DFT results

Task: estimate the r2SCAN result for Ga12N14O2Zn5 [Pm].
Answer: density 5.79 g/cm^3, E_compound − E_competing phases 36 meV/atom and energy of cohesion 4.10 eV atom⁻¹

Task: estimate the r2SCAN result for AgCdLiS2Se2Sn [C2] (temperature: 300).
Answer: κ_ph ∥ c (300 K, BTE, r2SCAN) 1.87 W/(m·K)

Task: estimate the r2SCAN result for the (010) face of La2S5Sn [Pbam].
Answer: ionization potential 5.92 eV

Q: What does r2SCAN+rVV10 give for Ge5Li13Mg3Pd5Te3 [R3m]?
A: The ΔR between polarizations at 633 nm is 12 points and the CIELAB a* − b* is 50.

Q: What does vdW-DF-cx give for PaTe [Cmcm]?
A: The theoretical E_gap is 0.00 eV.

Task: estimate the Boltzmann equation in the hybrid HSE06 result for Cu2LaO4 [C2/c].
Answer: HSE06 coherence fraction κ_C/(κ_P + κ_C) at 300 K 3.00 % and mean phonon Γ/ω (HSE06, 300 K) 1.3 %

Task: estimate the r2SCAN result for the (100) face of Ag2AsCd2GaTe6 [Cm].
Answer: E_surf 0.20 J/m^2

Q: What does Boltzmann equation in PET-MAD, on a structure that the potential relaxed and DFT didn't give for GeIn2S [Pna21] (temperature: 300)?
A: The proportion of lattice thermal conductivity due to interband phonon tunnelling at 300 K (Boltzmann transport, machine-learned interatomic potential) is 2.57 %, the 4-phonon scattering normalised by total scattering for heat-transporting modes at 300 K (phonon Boltzmann equation, MLFF) is 24.1 %, the thermal-conductivity-weighted median phonon mean free path at 300 K from the BTE with a machine-learning interatomic potential is 97.9 nm, the κ_lat (a axis, 300 K, MLIP-BTE) is 4.55 W/(m·K), the MLIP-based phonon thermal conductivity in the b direction at 300 K from Boltzmann transport theory is 5.14 W/(m·K) and the phonon thermal conductivity along the c axis at 300 K from the BTE with an ML potential is 5.43 W/(m·K).

Q: What does r2SCAN+rVV10 give for BaPtP2O7 [C2/m]?
A: The total magnetic moment per atom is 0.00 μB per atom.

Q: What does r2SCAN give for the (311) face of AlCsSi16 [Fd-3m]?
A: The E_surf is 1.09 J/m^2.

Task: estimate the HSE06 result for C2CaCdN4 [R-3m].
Answer: theoretical E_gap 4.15 eV

Task: estimate the the Boltzmann equation for a metal (r2SCAN, scaled by Ziman's formula, with PBEsol's spin-orbit correction) result for AlTaZn2 [P4/mmm] (spin-orbit: if heavy).
Answer: ρ_ph(77 K) from Ziman's formula (r2SCAN, with any SOC correction) 0.95 uOhm cm

Task: estimate the HSE06 result for Mo6S8Zr [P1].
Answer: theoretical E_g^dir 1.26 eV and theoretical E_g^SOC 1.07 eV

Task: estimate the r2SCAN result for yttrium hexaboride [Pm-3m].
Answer: formation energy -0.46 eV atom⁻¹

Q: What does r2SCAN+rVV10 give for B2Se4Zn [I-4]?
A: The theoretical E_g^dir is 2.72 eV.

Task: estimate the r2SCAN result for NNa2Sr2 [P-3m1] (spin-orbit: if heavy).
Answer: ρ_ph(300 K) along the most conductive axis 5.80 uOhm cm, ratio of the largest to the smallest principal resistivity 217.48, ρ_ph(77 K) from Ziman's formula (r2SCAN, with any SOC correction) 1.64 uOhm cm, relative increase in electron-phonon resistivity with temperature at 300 K in r²SCAN (spin-orbit correction included, if any) 0.355 % per K, Drude momentum relaxation time of electrons at 300 K in r2SCAN, with any spin-orbit coupling correction included 39.3 fs and ħω_p (r2SCAN, incl. any SOC correction) 3.79 eV

Task: estimate the r2SCAN result for the (112) face of Co4CrGaMnSn [P4/mmm].
Answer: work function φ 4.58 eV

Task: estimate the r2SCAN result for TlGaF6 [R-3].
Answer: V/N 13.3 Å^3/atom

Task: estimate the r2SCAN+rVV10 result for Sc2Ge2Se5 [P-3m1].
Answer: total magnetic moment per atom 0.00 μB per atom

Q: What does r2SCAN+rVV10 give for Bi6HfTe2 [P-3m1]?
A: The total magnetic moment per atom is 0.00 μB per atom.

Task: estimate the r2SCAN result for Ni4Pt [I4/m].
Answer: formation energy -0.07 eV atom⁻¹

Task: estimate the r2SCAN result for Y3RhO [Cmcm] (remark: the magnetic order is undecided).
Answer: site magnetic moment (max.) 0.03 μ_B, spontaneous magnetization 0.03 T and Fermi-level spin polarization magnitude 12 %

Q: What does r2SCAN+U give for AlNiO2 [R-3m] (spin polarization neglected)?
A: The V/N is 9.6 Å^3/atom.

Q: What does r2SCAN give for AuGdO3 [Pnma]?
A: The site magnetic moment (max.) is 6.88 μ_B, the spontaneous magnetization is 0.00 T and the ferromagnetic stabilization energy relative to the lowest competing magnetic order is -1 meV per magnetic atom.

Q: What does r2SCAN give for Be2Ge3O8 [C2/m]?
A: The modulus of elasticity in shear is 136 GPa and the Young's modulus of elasticity is 338 GPa.

Task: estimate the harmonic phonons in HSE06 (as a correction to r2SCAN's) result for α-quartz GeO2 [P3121].
Answer: average phonon frequency (HSE06) 432 cm⁻¹, vibrational zero-point energy (ZPE) with the HSE06 hybrid functional 80.4 meV/atom, minimum phonon frequency over cell-doubling q-points from HSE06 (negative values denote imaginary frequencies) 47 cm⁻¹, highest HSE06 phonon frequency 982 cm⁻¹, one-dimensional root-mean-square displacement of germanium at 0 K (HSE06) 0.0381 Å and HSE06 mean force constant of Ge 618 N/m

Q: What does phonons at Γ and the response to a field (r2SCAN) give for magnesium tetraboride [Pnma] (temperature: 300, bands: hse06, carriers: electrons, doping: 19)?
A: The total (electronic + ionic) dielectric constant passed to AMSET is 21.6 and the polar phonon effective energy ħω_eff is 37 meV.

Q: What does r2SCAN, with independent particles give for CuGe3Si [P-3m1] (gap: HSE06, wavelength: 365, period: 100, width: 30, height: 150)?
A: The film RI at 365 nm is 3.85 and the imaginary part of the film's refractive index at 365 nm is 2.32.

Q: What does r2SCAN give for Mo2RuAl4B2 [Pmmn]?
A: The formation energy is -0.57 eV atom⁻¹.

Task: estimate the r2SCAN result for GaAlP2 [R3m].
Answer: total magnetic moment per atom 0.00 μB per atom

Task: estimate the linear response in r2SCAN result for GaSnSr [P3m1].
Answer: electron-phonon coupling constant λ (r2SCAN) 0.96

Q: What does r2SCAN give for the (105) face of Ni2P2Sr [I4/mmm] (spin polarization neglected)?
A: The work function φ is 3.10 eV.